Within DFT (PBE), GeSb2Te4 (I-4m2, No. 119) (remark: doubtful: it includes the strain energy of another functional's geometry) is found to have an E_form of 0.00 eV per atom. Experimentally, GeSb2Te4 (phase not stated) has a formation enthalpy of -92 kJ/mol. Within DFT (PBE), GeSi13 (Cm) (remark: doubtful: it includes the strain energy of another functional's geometry) is found to have an E_form of 0.01 eV per atom. Sn3Si5Ge8 (Cm, No. 8) (Cm ordering, 46% unlike pairs) was studied in PET-OMat-S (machine-learned potential), where its E_form equals 0.08 eV per atom. KAlTi2O6 (P4/mmm, No. 123) was studied in DFT (PBE), where its E_form equals -2.27 eV per atom.